Computed values

compound; symmetry; functional; electron DOS mass [mₑ]; lightest principal electron mass [mₑ]; heaviest principal electron mass [mₑ]; interband spacing to the next-higher band at the electron band edge [eV]; hole DOS mass [mₑ]; lowest hole effective mass in any crystal direction [mₑ]
LiLuPdSn; F4̄3m; r2SCAN+rVV10; 3.53; 0.56; 0.56; 1.94; 1.31; 0.24